DFT results

amorphous In-Ga-Zn oxide (In:Ga:Zn = 3:2:1), O atom (bonded to 3 In; 3.10 Å from the defect) at an O vacancy holding two H (charge 0; as two H on metals; the missing O was bonded to 2 In, 1 Ga and 1 Zn; nearest metals Zn at 1.9 Å, Ga at 2.1 Å, In at 2.5 Å, In at 3.1 Å and In at 3.6 Å) | LAK on r²SCAN geometries (remark: such values missed their lab check; a learned potential made the glass) | ¹⁷O QCC (C_Q): 4.64 MHz
the aqueous cleavage of the Si-Si bond of Si(OH)3-SiH3 (a cluster model of silicon) by HF, 6 further explicit waters, etchant at 1 mol/L, an alternative to the lowest path found, associative path | PBE0-D3(BJ)/SMD//B3LYP-D4 (remark: this method missed its lab check) | largest free energy barrier at 25 °C measured from the reactants or any preceding minimum: 75.2 kJ mol⁻¹
calcium- and niobium-codoped wurtzite GaN, with 4.17% and 2.08% of cation sites occupied, respectively, fully relaxed, one Ga₄₅Ca₂NbN₄₈ SQS, uniform switching through the layered hexagonal (P6_3/mmc) structure | r²SCAN+rVV10 (remark: this method missed its lab check; real films switch at far lower fields) | ideal coercive field from the steepest point of the switching energy profile, forward: 37.1 MV/cm | intrinsic switching field from the maximum slope of the energy path, backward: 37.3 MV/cm
AlB2-type magnesium diboride in P6/mmm | DFT-PBEsol | a-axis lattice constant: 3.0636 angstrom | unit-cell parameter c: 3.4976 angstrom [experimental value: a = 3.086, c = 3.524 Å (hexagonal)]
one Ir atom on free-standing monolayer 1H-WSe2 with two Se vacancies, one in each face and as close as they can be, at the transition state for passing through | r²SCAN+rVV10 | out-of-plane distance from the centre plane of the sheet: 0.08 angstrom | atoms-in-molecules (AIM) charge on Ir: -0.85 e | Ir magnetic moment (Hirshfeld): 0.08 Bohr magnetons | total spin magnetic moment: 1 Bohr magnetons | shortest Ir-W distance: 2.31 angstrom | distortion energy of the sheet: 4.42 eV
gaseous Si(NMe2)3(OEt), name: tris(dimethylamino)(ethoxy)silane | r²SCAN-D4//ωB97X-D3(BJ) (remark: not checked against measurements) | vertical IP: 7.06 eV | first adiabatic ionization energy: 6.73 eV
W(110) (clean surface), (cyclopentadienyl)tris(dimethylamido)hafnium adsorbed on a full inhibitor layer of butylamine (bound by BuNH2 → C4H10N* + ½ H2; 6.1 per nm²), less one molecule per cell,, 1.48 nm² surface unit cell | r²SCAN+rVV10 | min. d(H···H) between adsorbate and inhibitor: 2.18 angstrom | Hf height of the precursor above the pristine layer's top heavy atom: 3.0 angstrom | Q_Bader(adsorbate): 0.01 e
amorphous InGaZnO4, O atom (bonded to 2 Ga and 1 Zn; 2.32 Å from the defect) at an O vacancy holding one H (charge -1; as H on metal; the missing O was bonded to 3 In and 1 Ga; nearest metals In at 1.6 Å, In at 1.8 Å, In at 2.2 Å, Zn at 3.5 Å and Ga at 3.6 Å) | DFT-r2SCAN (remark: such values missed their lab check; a learned potential made the glass; metals trap two of the electrons, and in HSE06 such forms are almost never as stable as charge +1) | ¹⁷O QCC (C_Q): 5.63 MHz | asymmetry parameter η of the electric field gradient tensor: 0.27
the gas-phase ion-pair formation e⁻ + SiH2(OH) → SiH2⁺ + OH⁻ + e⁻ | CCSD(T)//ωB97X-D3(BJ) (remark: not checked against measurements) | 0 K thermochemical threshold energy: 11.55 eV
bare ruthenium (0001) substrate, band of the symmetric Ru-N stretch of NH bonded to N and two Ru (mixed with the skeletal bend at NH bonded to N and two Ru; skeletal bend at Ru bonded to N and 9 Ru; one mode per cell) at the reacting site after the step N2H4 → NHNH2* + H* (N2H4 dissociates at a bond to H), 1.0 nm² supercell | rev-vdW-DF2 (remark: the product may have lower forms) | d_avg of the bonds involved in the stretching mode: 2.117 angstrom
N_O in amorphous In-Ga oxide (In:Ga = 1:2), site mean | DFT-HSE06 (remark: a learned potential made the glass; not checked against measurements, and a related check on crystals missed) | reaction energy ΔE for V_O (charge 0) + ½N₂ → filled site (charge -1) with EF at the conduction band minimum (negative if favourable): -0.15 eV | reaction energy ΔE for V_O (charge +2) + ½N₂ → filled site (charge -1) with EF at the conduction band minimum (negative if favourable): -0.54 eV
adsorbed SiH₄ on a dried amorphous SiO₂ surface having strained, exposed Si atoms and 1.4 free OH groups per nm², adsorbed as the whole molecule, 0.69 per square nanometre | CCSD(T)-corrected RPA+rSE//r²SCAN+rVV10 (remark: not checked against measurements; one small patch, and a learned potential made the glass; the surface is metastable, as it has a lower form; at best metastable, as a reacted form is lower in r2SCAN+rVV10) | adsorption energy E_ads (negative = exothermic): -0.24 eV
Al₂O₃ layer on the (0001) surface of Al₀.₂₅Ga₀.₇₅N, N atom (bonded to 2 Al at 1.90 to 1.92 Å and 2 Ga at 1.96 to 1.97 Å; 6.1 Å into the Al0.25Ga0.75N from the interface at the N face (000-1) of Al0.25Ga0.75N) in a stack | PBEsol ΔSCF on HSE06 geometries (remark: atoms' shifts narrowly missed their lab check; one small model of the interface; the glass has partly ordered) | N 1s binding energy shift relative to the average inside the Al₀.₂₅Ga₀.₇₅N layer: -0.02 eV | ΔEB(N 1s, initial state) relative to the Al₀.₂₅Ga₀.₇₅N interior mean: -0.14 eV | final-state part of the N 1s CLS (vs. Al₀.₂₅Ga₀.₇₅N interior mean): 0.12 eV
H₂F₃⁻-mediated Ge–Si bond scission in the SiGe model cluster Ge(SiH₃)(OH)₂-SiH₃ in water, adduct-free direct pathway, 1 M etchant, 3 added explicit waters | ωB97M-V/SMD//B3LYP-D4 (remark: this method missed its lab check; ωB97M-V's barriers for Ge and SiGe are far above those from measured etch rates) | gas-phase electronic component of the free-energy barrier at 25 °C: 16.2 kJ mol⁻¹ | implicit-solvent correction to the activation free energy at 25 °C: 55.3 kJ mol⁻¹ | zero-point correction to the Gibbs free energy barrier at 25 °C: 6.3 kJ mol⁻¹ | thermal enthalpy contribution to the Gibbs free energy of activation at 25 °C: -3.0 kJ mol⁻¹ | entropic contribution (−TΔS‡) to the Gibbs free energy of activation at 25 °C: 62.0 kJ mol⁻¹
wurtzite AlN with O on 6.25% of the anion sites and compensating vacancies on 2.08% of the cation sites, stress-free, Al47N45O3 cell | DFT (LDA) (remark: the same calculation in HSE06 missed its lab check) | calculated energy band gap (counting any defect levels): 3.46 eV
transition state of the gas-phase ligand exchange IrCp(CO)2 + AlCl3 → IrCl(CO)2 + AlCpCl2, S = 0 pathway, step 2 of 2 | ωB97X-D3(BJ) | r_Al–C (bond formed during the reaction): 1.99 angstrom | Mayer bond order of the new Al–C bond made by the reaction: 1.12
SiH2I2 adsorbed on bare β-Ga2O3(010), coverage 0.73 per nm², intact | r²SCAN+rVV10 (remark: not checked against measurements; partly dissociated, with a bond stretched by over 18%; the surface is metastable, as it has a lower form; at best metastable, as a reacted form is lower in r2SCAN+rVV10) | adsorption energy E_ads (negative = exothermic): -1.98 eV
amorphous HfO₂ with 6.7 OH/nm², reaction Hf(NMe2)4 → HfC8H24N4(H)* (in which the surface's O-H bond parts, with what it took from the surface in brackets; Hf(NMe2)4 = tetrakis(dimethylamido)hafnium) at a full inhibitor layer of butylamine (bound by BuNH2 + OH* → C4H10N* + H2O; 4.2 per nm²), 1.19 nm² surface unit cell | r²SCAN+rVV10 (remark: an unconfirmed saddle; one patch of a glass that a learned potential made) | reacting N-H distance at the transition state: 1.21 angstrom | reacting O-H distance at the transition state: 1.31 angstrom
amorphous gallium-zinc oxide (1:1 Ga:Zn), Ga atom (bonded to 4 O at 1.88 to 1.89 Å), non-defective cell, melt-quench realization 1 | r²SCAN with semicore states (remark: such values missed their lab check; a learned potential made the glass) | ⁷¹Ga quadrupolar coupling constant C_Q: 14.1 MHz
hafnium ad-atom on a free-standing single sheet of hexagonal BN | dielectric-dependent range-separated hybrid r²SCAN (remark: a charge is only barely stable; such values missed their lab check) | charge-state transition level (2+/+) referenced to the VBM: 0.05 eV | (+2/+1) transition level referenced to vacuum: -7.79 eV
4H-SiC (P63mc) with B on 2.78% of the Si sites (1.3×10²¹ cm⁻³), periodic array of neutral dopants, site beside 4 C (hexagonal), at the undoped r2SCAN lattice, site symmetry 3m, no spin-orbit coupling | HSE06 on r²SCAN geometries (remark: not checked against measurements; another form is close in energy, and other methods may prefer it) | energy shift of the top of the valence band on doping, with the cores of the host atoms lined up: 0.237 eV | remaining spectral weight at the top of the valence band: 93 % | fraction of the valence band edge state on boron: 1.8 % | dopant-induced CB edge shift (host-core reference): 0.115 eV | fraction of spectral weight preserved at the conduction band edge: 99 % | proportion of the CBM wavefunction residing on B: 0.2 %
ceria (cerium dioxide), silicon dopant on a cerium site | DFT-r2SCAN | unpaired-spin count for q = +4: 0.0 | unpaired-spin count for q = +3: 1 | unpaired-spin count for q = 0: 0.0 | on-site magnetic moment of Si in the +3 charge state, integrated over the PAW sphere: -0.01 Bohr magnetons
the reaction cyclo[C(CHCH3)CHCHCHCH]* → cyclo[C(CH)CHCHCHCH]* + CH3* on Ni-terminated δ-Ni2Si(100) (axes b < a < c) | harmonic transition-state theory on optB88-vdW//rev-vdW-DF2 (remark: the same calculation in rev-vdW-DF2 missed its lab check on barriers) | log10(k1/s⁻¹), forward step, T = 200 °C: -3.3 | log10(k1/s⁻¹), forward step, T = 300 °C: -0.4 | log10(k1/s⁻¹), forward step, T = 400 °C: 1.6 | log10 of the site-normalized backward rate constant in s⁻¹ at unit coverages, 300 °C: 6.0 | log10 of the probability of reaction per surface impingement from the gas at 300 °C: 0.0
RhMg₂ in I4/mmm | TASK (remark: not checked against measurements) | specific Sharvin conductance, (001) plane: 0.643 ×10¹⁵ S/m² | specific Sharvin conductance, (100) plane: 0.569 ×10¹⁵ S/m² | specific Sharvin conductance, (110) plane: 0.507 ×10¹⁵ S/m² | specific Sharvin conductance, (101) plane: 0.563 ×10¹⁵ S/m² | specific Sharvin conductance, (111) plane: 0.526 ×10¹⁵ S/m² | mean ballistic G/A, averaged over all planes: 0.579 ×10¹⁵ S/m²
silicon-rich amorphous SiN:H containing 13 at.% hydrogen (modeled as Si₅₂N₅₆H₁₆), reaction Si-N + H2 → Si-H + H-N of one molecule with one Si-N bond, in the activated complex formed at one typical 1.71 Å bond, where the attacked Si has 4 N ligands and the departing N binds 3 Si at 105° and 117° to that bond | r²SCAN+rVV10 (remark: the glass is a bond-switching model; other bonds change too; the attacked bond doesn't fully break) | Bader charge on the attacked Si atom: 3.06 e | QTAIM charge of the leaving N atom: -2.13 e | QTAIM charge of the molecule's attacking H atom: -0.55 e | Bader charge of the transferred hydrogen: 0.36 e
gas-phase dissociative ionization e⁻ + TaCl(OMe) → Ta(OMe) + Cl⁺ + 2 e⁻ | r²SCAN-D4//ωB97X-D3(BJ) (remark: not checked against measurements; a ground state's spin is unsure) | 0 K thermochemical threshold energy: 18.74 eV
gamma2′-CdAu, (100) single crystal, in-plane transport perpendicular to [010], fully diffuse surface scattering (p = 0) | r²SCAN + a Boltzmann size-effect model (remark: not checked against measurements; its bulk resistivity comes from a calculation that missed its lab check) | ρ(295 K) of a square wire, w = h = 5 nm: 30.3 μΩ-cm | ρ(295 K) of a square wire, w = h = 10 nm: 18.9 μΩ-cm | ρ(295 K) of a square wire, w = h = 20 nm: 13.2 μΩ-cm
B1 magnesia, yttrium dopant on a magnesium site | DFT-r2SCAN | Bader charge of the Y atom in charge state +1: 2.12 e
gas-phase reaction SiBr(OMe)3 → Si(OMe)3 + Br | CCSD(T)//PBE0-D3(BJ) | enthalpy of bond dissociation at 298 K: 432.0 kJ mol⁻¹
gas-phase dissociation Fe(CO)3(NMe3) → Fe(CO)3 + NMe3 | ωB97M-V//ωB97X-D3(BJ) (remark: not checked against measurements) | BDE at 0 K: 1.34 eV
transition state of the gas-phase oxidative addition Rh(hfac)(CO) + NH3 → RhH(hfac)(NH2)(CO), singlet path; hfac: hexafluoroacetylacetonate | ωB97X-D3(BJ) | length of the N-H bond being cleaved: 1.67 angstrom | order of the breaking nitrogen-hydrogen bond from Mayer analysis: 0.34 | forming Rh–N bond length: 1.99 angstrom | Rh–N Mayer bond order (forming bond): 0.82 | forming Rh–H bond length: 1.54 angstrom | Rh–H Mayer bond order (forming bond): 0.72
wurtzite Al₀.₇₅Sc₀.₂₅N with Ca on 6.25% of the cation sites and compensating vacancies on 2.08% of the N sites, stress-free, Al₃₃Sc₁₂Ca₃N₄₇ SQS supercell, one configuration, monodomain | DFT-HSE06 (remark: the same calculation in r2SCAN+rVV10 missed its lab check) | piezoelectric coefficient d33: 22.5 pm/V | piezoelectric coefficient d31: -7.4 pm/V | piezoelectric coefficient d15: -3.3 pm/V | d33,f with in-plane substrate clamping, along c: 14.17 pm/V